{"formula": "InGaZnO4 (amorphous, low density, 5.53 g/cm³)", "case": "O atom (bonded to 3 In and 1 Ga at 1.90 to 2.32 Å), defect-free, quenched sample 1", "xc": "HSE06 on r2SCAN geometries", "remark": "such values missed their lab check; a learned potential made the glass", "quadrupole coupling C_Q of ¹⁷O [MHz]": -2.97}